Simulation summary

DFT (PBEsol) gives ordered W0.5Mo0.5N (P3m1, No. 156) an a of 2.909 Å and a lattice parameter c of 6.310 Å.